DFT results

When monolayer PtSeS stacked on monolayer SnS is calculated with HSE06 with r2SCAN's spin-orbit shift, the computed lower sheet's gap is 2.13 eV and the computed upper sheet's gap is 2.11 eV.